First-principles data

| formula | case | functional | remark | C_Q(²H) [MHz] | EFG asymmetry parameter η |
|---|---|---|---|---|---|
| InGaZnO₄ in a low-density amorphous state at 5.24 g/cm³ | H atom (neighbours Ga at 1.63 Å (which has 3 O), Zn at 1.75 Å (3 O); nearest O at 2.68 and 2.74 Å) at interstitial H (charge -1; as H on metal; nearest metals Ga at 1.6 Å, Zn at 1.7 Å, In at 3.3 Å, Ga at 3.4 Å and In at 3.4 Å) | LAK on r2SCAN geometries | such values missed their lab check, which had only other elements; a learned potential made the glass; usually not the lowest form at this charge | 0.056 | 0.74 |